Computed values

1. interstitial H near the interface of Si3N4 on GaN(1-100), 4.6 Å into the amorphous Si3N4 from interface 2, bonded to 1 N at charge +1, bonded to 1 Si at charge -1: HISS (remark: one site in one model; shallow levels aren't counted) q (E_VBM ≤ EF ≤ E_CBM, GaN) 1 e